With PET-OMAD-S (machine-learned potential), we obtain for Pb₄Sn₂Se₅Te (space group P3m1) (remark: without LO-TO splitting) a top zone-centre optical mode of 151 cm⁻¹.

With LDA, we obtain for PbNi₂Br₆ (space group P3̄1m) (remark: without LO-TO splitting) a top zone-centre optical mode of 201 cm⁻¹.

With MACE-MPA-0 (machine-learned potential), we obtain for Pt3RuNi4 (space group Pmm2) (remark: without LO-TO splitting) a top zone-centre optical mode of 225 cm⁻¹.

Calculations on NaPdTl₂F₆ (space group I4/mmm) with SevenNet-0 (machine-learned potential) (remark: without LO-TO splitting) yield a top zone-centre optical mode of 434 cm⁻¹.

Calculations on ScIrCoB₂ (space group I4̄m2) with HSE06 (remark: without LO-TO splitting) yield a top zone-centre optical mode of 614 cm⁻¹.

Calculations on Mo₄Ru₃Ni₃ (space group P3m1) with MACE-MPA-0 (machine-learned potential) (remark: without LO-TO splitting) yield a top zone-centre optical mode of 216 cm⁻¹.

With SevenNet-l3i5 (machine-learned potential), we obtain for IrCo₆Ti₅ (space group Cmmm) (remark: without LO-TO splitting) a top zone-centre optical mode of 234 cm⁻¹.

Calculations on Nb₄Mo₃Ni₂ (space group P3̄m1) with PET-OMat-S (machine-learned potential) (remark: without LO-TO splitting) yield a top zone-centre optical mode of 228 cm⁻¹.

Calculations on Zr₃MoCN₃ (space group P4/mmm) with MACE-MPA-0 (machine-learned potential) (remark: without LO-TO splitting) yield a top zone-centre optical mode of 468 cm⁻¹.

Calculations on ZrMo₂ (space group Fd3̄m) (on the lattice of ZrCo2) with LDA (remark: without LO-TO splitting) yield a top zone-centre optical mode of 580 cm⁻¹.

Calculations on C7H7ClO4 (space group P-1) (at 2 GPa) with r2SCAN+D3(BJ) (remark: without LO-TO splitting) yield a top zone-centre optical mode of 3581 cm⁻¹.

Calculations on La₂Rh₄FeP₃ (space group P4̄m2) with PET-OMat-S (machine-learned potential) (remark: without LO-TO splitting) yield a top zone-centre optical mode of 354 cm⁻¹.